O-covered TiN(111) (1 ML O in the sites the next N layer would occupy), 1/3 of the O carrying H, reaction O-H* + Hf(NMe2)4 → O-Hf(NMe2)3* + HNMe2 (Hf(NMe2)4 = tetrakis(dimethylamido)hafnium) at a full inhibitor layer of 3-hexyne (bound by hexyne + H* → C6H11*; 3.1 per nm²), less one molecule per cell,, 1.62 nm² of surface per supercell | r2SCAN+rVV10 (remark: not checked against measurements; from a constrained structure, not a true saddle) | apparent activation energy relative to the separated reactants 0.65 eV | transition-state energy relative to the adsorbed state 1.26 eV
amorphous Si3N4 with surface densities of 4.3 NH2 and 4.3 NH per nm², reaction C4H11O3Si* + H2 → Si(nBu)(OH)3 + H* at a full inhibitor layer of butyltrihydroxysilane (bound by Si(nBu)(OH)3 + NH2* → SiC4H11O3* + NH3; 3.4 per nm²), 1.16 nm² of surface per supercell | r2SCAN+rVV10 (remark: one patch of a glass that a learned potential made; the slab has a lower form) | Bader charge on the reacting Si atom in the transition state 3.15 e | Bader charge on the reacting O atom in the transition state -1.55 e
amorphous HfO2 with 6.7 OH per nm², reaction [C4H9S]* + HfCp(OMe)3 → OMe* + [C4H9S]Hf(C5H5)(OMe)2 (HfCp(OMe)3 = (cyclopentadienyl)trimethoxohafnium) at a full inhibitor layer of butanethiol (bound by BuSH + OH* → C4H9S* + H2O; 3.3 per nm²), 1.19 nm² cell, gas at 10 Pa | transition-state theory on HSE06-D3(BJ)//r2SCAN+rVV10 (remark: not checked against measurements; from a constrained structure, not a true saddle; in the adsorbed product the ligand only bridges to the surface; one patch of a glass that a learned potential made; with estimated vibrations) | log10 of the reverse rate constant in s⁻¹ at 250 °C 11.9
bare Cu(111) surface, reaction Ru(tmm)(CO)3 → Ru(tmm)(CO)2* + CO* (Ru(tmm)(CO)3 = tricarbonyl(trimethylenemethane)ruthenium) at a full inhibitor layer of butyltrihydroxysilane (bound by Si(nBu)(OH)3 → SiC4H11O3* + ½ H2; 5.4 per nm²), less one molecule per cell,, 1.48 nm² periodic slab, gas held at 10 Pa | transition-state theory on rev-vdW-DF2//r2SCAN+rVV10 (remark: not checked against measurements; a lower path may exist; a surface atom is drawn up, over an unknown barrier; from a constrained structure, not a true saddle; the inhibitors move aside, over an unknown barrier; the reference layer relaxed to a lower form; with estimated vibrations) | log10 k_fwd (k_fwd in s⁻¹, adsorbed reactant) at 250 °C -27.8